DFT results

| Compound | Case | Method | Remark | Result |
|---|---|---|---|---|
| amorphous SiO₂ (4.1 OH/nm²) | etch step (*O)3Si(OH) + HF(g) → (*O)2SiF(OH) + *OH (HF breaking the Si-O back bond), at one SiO₄ unit with initial-state Si–O distances of 1.60, 1.63, 1.64 and 1.64 Å, lateral cell area 1.45 nm² | r2SCAN+rVV10 | not checked against measurements; one patch of a glass that a learned potential made; one site of one small amorphous model; the surface is metastable, as it has a lower form | adsorption energy before reaction (negative if bound) -0.66 eV; reaction energy (from the separated reactants to the product) -1.18 eV; reaction energy (from the separated reactants to the product, at the best site found) -1.68 eV |
| Si(110) whose outermost Si atoms each hold one H | reaction Si-H* + SiMe3(NMe2) → Si-SiMe3* + HNMe2 (ligand exchange on a hydrogen-ended surface), 1.25 nm² surface cell | r2SCAN+rVV10 | not checked against measurements | adsorption energy before reaction (negative if bound) -0.41 eV; reaction energy (from the separated reactants to the separated products) 0.37 eV; reaction energy (from the separated reactants to the adsorbed products, before desorption) 0.04 eV; desorption energy of the gaseous product 0.33 eV |
| hydrogen-passivated (2×1) reconstruction of the germanium (001) surface, outside the reaction site | reaction SiHCl3(g) → SiHCl2* + Cl* (dissociative adsorption) at the two atoms of one dimer (bare Ge and bare Ge), 2.56 nm² surface cell | HSE06-D3(BJ)//r2SCAN+rVV10 with a ωB97M-V cluster correction | not checked against measurements | adsorption energy before reaction (negative if bound) -0.51 eV; reaction energy (from the separated reactants to the product) -1.77 eV |
| otherwise hydrogen-covered Si₀.₅Ge₀.₅(001)-(2×1) surface, epitaxially strained to the Si lattice parameter (−2.0%) | reaction Ge2H6(g) → GeH3* + GeH3* (dissociative adsorption) at the two atoms of one dimer (bare Ge and bare Ge), 2.36 nm² surface cell | HSE06-D3(BJ)//r2SCAN+rVV10 with a ωB97M-V cluster correction | not checked against measurements; one random arrangement of the alloy | adsorption energy before reaction (negative if bound) -0.61 eV |